Q: What does DFT (r2SCAN) give for a Zr-for-Ti substitution (Zr<sub>Ti</sub>) in TiSi in Cmmm (on 1 of 16 sublattice sites)?
A: The density of states within about 0.4 eV of the Fermi energy is 0.549 states/eV per atom.

Q: What does DFT (PBE) give for δ′-Ti<sub>2</sub>N in I4<sub>1</sub>/amd?
A: The unit-cell parameter a is 4.147 angstrom, the unit-cell parameter c is 8.873 angstrom, the theoretical density is 4.776 g/cm³, the avg. NN distance r<sub>NN</sub> is 2.051 angstrom and the shortest interatomic distance d<sub>min</sub> is 2.051 angstrom.
Experiment gives it a = 4.14, c = 8.805 Å (δ', 298 K, nominal composition, outside single-phase range). Experiment gives Ti2N (P42/mnm) a density of 4.91 g/cm³ (X-ray density).

Q: What does DFT (PBEsol) give for the (100) CoCu surface in C2/m (d<sub>slab</sub> = 16.2 Å)?
A: The workfunction is 5.0 eV.

Task: estimate the rev-vdW-DF2 result for a neutral Ru-on-Al antisite (Ru<sub>Al</sub>) in RuAl<sub>2</sub> in I4/mmm (27-atom supercell, Al-rich conditions) (remark: doubtful: it includes the strain energy of another functional's geometry).
Answer: formation enthalpy 3.7 eV